First-principles data

Q: What does DFT-r2SCAN give for La2CrB10 (space group Pbam)?
A: The g(E_F) is 0.16 per eV per atom.

Task: estimate the DFT-r2SCAN result for NiCu (space group P-3m1).
Answer: avg. Im ε_inter for λ from 800 to 2500 nm 49

Task: estimate the DFT-r2SCAN result for Sc4SeS3 (space group Cmmm).
Answer: T_lum (film thickness 10 nm) 66 %, spectral width of the hyperbolic regime 0.00 eV and avg. Im ε_inter for λ from 800 to 2500 nm 27

Q: What does DFT-r2SCAN give for Mo2Co21B6 (space group Fm-3m)?
A: The atomic volume is 10 Å3/atom.

Task: estimate the r2SCAN+U result for potassium manganese tin oxide (K2MnSn3O8) (space group R3m, rhombohedral).
Answer: ΔE_hull 29 meV atom⁻¹, theoretical density 4.48 g cm⁻³ and formation energy E_f calculated with spin–orbit coupling (SOC) -1.938 eV atom⁻¹

Q: What does DFT-r2SCAN give for the 193Ir Mössbauer spectrum of Al2Ir2NiVTi2 (space group P-4m2, tetragonal)?
A: The mean IS (vs. metallic Ir) is 1.05 mm/s.

Task: estimate the DFT-r2SCAN result for nickel aluminum silicide (Ni5AlSi) (space group P4/mmm, tetragonal).
Answer: net magnetic moment μ 0.0 μB per atom

Task: estimate the DFT-HSE06 result for C20H24CdCl2N4O10 (space group P-1, triclinic).
Answer: theoretical band gap 2.7 eV

Q: What does DFT-HSE06 give for Ba2MgMo4O22Se4 (space group P1, triclinic)?
A: The theoretical band gap is 2.0 eV.

Task: estimate the r2SCAN+rVV10 shifted to the HSE06 gap result for Fr2BrCl7 (space group I4/mmm).
Answer: long-wavelength index of refraction 2.21, ε_∞ 4.88, refractive index at 589 nm 2.48, static electronic birefringence 0.166, birefringence at a wavelength of 589 nm 0.332 and Abbe number V_d 4.1

Q: What does r2SCAN+rVV10 give for In2GaAlTe4 (space group C2) (remark: elastically unstable)?
A: The elastic constant C44 is -20.8 GPa, the elastic constant C55 is 8.8 GPa, the elastic constant C66 is 22.4 GPa, the elastic constant C15 is 0.7 GPa, the elastic constant C25 is 0.6 GPa and the elastic constant C35 is 1.5 GPa.

Task: estimate the r2SCAN+rVV10 result for cesium rubidium arsenide (CsRbAs) (space group Pmma, orthorhombic).
Answer: net magnetic moment μ 0.1 μB per atom

Task: estimate the DFT-r2SCAN result for lanthanum manganese titanium sulfide (La2MnTiS6) (space group P2_1/c, monoclinic).
Answer: m_e* (22° from [101]) 3.1 m₀, m_e*[010] 3.2 m₀ and m_e* (14° from [10−1]) 8.5 m₀

Q: What does r2SCAN+rVV10 give for iron titanium telluride (Fe2TiTe3) (space group P2_1/m, monoclinic)?
A: The size of the spin moment per iron atom with spin-orbit interaction included is 2.90 μ_B and the size of the spin moment per titanium atom with spin-orbit interaction included is 0.67 μ_B.

Task: estimate the DFT-r2SCAN result for RbLiMg(BH4)4 (space group Aea2).
Answer: hole effective mass along a 4.2 m₀, effective mass of holes in the b direction 6.2 m₀ and m_h* (∥ c) 9.3 m₀

Q: What does r2SCAN+rVV10 give for C4H5CoN9 (space group P2_1/c, monoclinic)?
A: The H 1s PDOS per atom integrated over occupied states is 0.5 and the occupied H 1s band centre relative to the VBM is -7.28 eV.